bare W(100) slab, one impact of a neutral 25 eV He atom, incident along the normal, on a line that passes 0.70 Å from W at the top and 1.57 Å from W 1.5 Å below the top, slab at 0 K by r2SCAN molecular dynamics (remark: not checked against measurements; one trajectory, not a mean) -> number of the slab's bonds left broken 0.00